First-principles data

NbV2Mo3Si2 (C2) | r²SCAN+D3(BJ) | density of states within about 0.4 eV of the Fermi level: 0.451 states/eV per atom | energy of mixing from V3Mo3Si2 and Nb3Mo3Si2 in the R32 structure: 27.33 meV/atom
delafossite CuScO2 (R-3m), (11-20) surface, 8.0 Å thick layer | r²SCAN+D3(BJ)-ATM | surface energy: 1.38 J/m2
Ga2TeS (C2/m) | MGGAC | calculated smallest direct gap: 1.674 eV
GaAlIn6As6P2 (I4/mmm) | HSE06 hybrid DFT (remark: doubtful: it includes the strain energy of another functional's geometry) | energy of mixing from In3GaAs3P and In3AlAs3P in the P4/mmm structure: 0.860 meV/atom
Al5Mo (R-3c) | r2SCAN meta-GGA | density of states within about 0.4 eV of the Fermi level: 0.246 states/eV per atom
BiIn5Mg2 (Pbam) | SG4 | density of states within about 0.4 eV of the Fermi level: 0.445 states/eV per atom
In5CoLa (P4/mmm) | r2SCAN meta-GGA | density of states within about 0.4 eV of the Fermi level: 0.442 states/eV per atom
CsRbTe (P4/nmm), neutral Rb-on-Cs antisite, 24-atom cell | LAK | calculated widest gap near the Fermi level: 2.004 eV | calculated gap between filled and empty levels: 2.004 eV
VRu2Ga (Fm-3m), Mn substituting for Ru, 1 in 16 | PET-OMat-S (machine-learned potential) | substitution energy: 0.45 eV
In3Ag2Au3 (C2/m), neutral Ag interstitial (Ag_i), supercell size: 24 atoms | HISS | density of states within about 0.4 eV of the Fermi level: 0.238 states/eV per atom
MoCrCN (P3m1) | DFT-LDA | density of states within about 0.2 eV of the Fermi level: 0.396 states/eV per atom
Ga6Au3Sr2 (P31m), neutral Au interstitial (Au_i), supercell size: 33 atoms | HISS | density of states within about 0.4 eV of the Fermi level: 0.323 states/eV per atom
Mo2WTa3N4 (P4mm), neutral Mo vacancy (VMo) (5-fold site), supercell size: 40 atoms | r2SCAN meta-GGA | density of states within about 0.4 eV of the Fermi level: 0.358 states/eV per atom
Sn2InZr (P4/mmm), (110) surface, 10.9 Å thick layer | DFT (PBEsol) | surface energy: 0.74 J/m2
Ge7Sb (R3m) | DFT-LDA | volume: 19.7 Å³/atom
Ni2SeS3, neutral Se vacancy (VSe) in a sheet, 36-atom cell, chemical potentials of the pure elements | DFT-LDA (remark: doubtful: it includes the strain energy of another functional's geometry) | defect formation energy: 0.81 eV